{"formula": "trigonal Ho3N2", "sg": "P-3m1", "xc": "r2SCAN+D4", "bulk modulus [GPa]": 112}
{"formula": "orthorhombic NbZnLiO4", "sg": "Imma", "xc": "r2SCANh", "theoretical direct band gap [eV]": 3.35, "theoretical E_g^SOC [eV]": 3.17, "density ρ [g/cm^3]": 5.00, "energy relative to competing phases [meV atom⁻¹]": 81}
{"formula": "tetragonal TaGaZn2N4", "sg": "I-4", "xc": "DFT-r2SCAN", "atomic volume [Å3/atom]": 12}
{"formula": "trigonal ZrInNCl", "sg": "P-3m1", "xc": "DFT-r2SCAN", "formation energy from the elements [eV per atom]": -1.5}
{"formula": "Hf3OS5", "sg": "P21/m", "case": "carriers: electrons", "xc": "HSE06 with spin-orbit coupling where it matters, at 300 K", "conduction-band DOS effective mass from HSE06 [m_e]": 1.90}
{"formula": "monoclinic Fe2Ca11N10", "sg": "Cm", "xc": "DFT-HSE06", "theoretical band-gap energy [eV]": 1.6}
{"formula": "TlAuGeTe3", "sg": "Cmcm", "xc": "DFT-HSE06", "theoretical band-gap energy [eV]": 0.0}
{"formula": "monoclinic SnPbGeTe3", "sg": "Cm", "case": "temperature: 600, bands: hse06, carriers: holes, doping: 19", "xc": "AMSET without the carriers' screening of phonons (r2SCAN's bands fitted to HSE06's, with spin-orbit coupling)", "polar optical phonon scattering rate of holes in the pure crystal at 600 K [per ps]": 78.6, "Seebeck coefficient calculated with AMSET at 600 K and a hole concentration of 10¹⁹ cm⁻³ [uV/K]": 356}
{"formula": "hexagonal Sc2AsTe", "sg": "P6_3/mmc", "xc": "DFT-PBEsol", "elastic shear modulus [GPa]": 53, "Young's modulus of elasticity [GPa]": 131}
{"formula": "monoclinic Al2CdS4", "sg": "Pc", "observed": "Al2CdS4 (thiogallate, I-4): density = 3.06 g/cm³", "xc": "DFT-r2SCAN", "density ρ [g/cm^3]": 3.07, "energy relative to competing phases [meV atom⁻¹]": -39, "cohesive energy (E_coh) [eV per atom]": 4.03}
{"formula": "CaIn4Pb5", "sg": "P4/mmm", "xc": "DFT-r2SCAN", "atomic volume [Å3/atom]": 29}
{"formula": "cubic Al2Be3Ce3O12", "sg": "Ia-3d", "xc": "DFT-r2SCAN", "atomic volume [Å3/atom]": 10}
{"formula": "tetragonal Sm3LaO4Te2", "sg": "P4mm", "xc": "DFT-HSE06", "density ρ [g/cm^3]": 7.25, "energy relative to competing phases [meV atom⁻¹]": 5}
{"formula": "CuHgZnGaTe4", "sg": "I-4", "case": "temperature: 300", "xc": "DFT-r2SCAN", "r2SCAN-BTE phonon thermal conductivity at room temperature, maximised over all directions [W/(m K)]": 2.77, "mean κ_lat at room temperature with no phonon–isotope scattering (r2SCAN phonon BTE) [W/(m K)]": 2.65, "r2SCAN BTE 4ph share of heat-carrying phonon scattering at room temperature [%]": 18.7, "Λ_50 at room temperature (phonon BTE, r2SCAN) [nm]": 79.3, "r2SCAN-BTE κ_l ∥ a at room temperature [W/(m K)]": 2.77, "component of the lattice thermal conductivity tensor along b at room temperature (DFT-r2SCAN, BTE) [W/(m K)]": 2.77}
{"formula": "monoclinic Mg2Si5O12", "sg": "P2/c", "xc": "DFT-HSE06", "theoretical direct band gap [eV]": 6.96}
{"formula": "rhombohedral Al7B18", "sg": "R-3m", "xc": "DFT-r2SCAN", "bulk modulus [GPa]": 187}